DFT results

With r²SCAN+rVV10, we obtain for the ordered MgCuSn0.5Ge0.5(113) surface (P-4m2) a surface energy of 1.17 J/m².

With r²SCAN+rVV10, we obtain for Cs3NaAg2Si3Te9 (P213) a net moment of 0.00 μB per atom.

Calculations on Nb6IrSi (P-4m2) with DFT (r2SCAN) yield a bulk modulus of 210 GPa.

With DFT (r2SCAN), we obtain for Ba8Pb2Sn3Sb3O24 (Pm-3m) (wavelength: 555, thickness: 200) a contrast of the reflectance between polarisations at 555 nm of 0 points.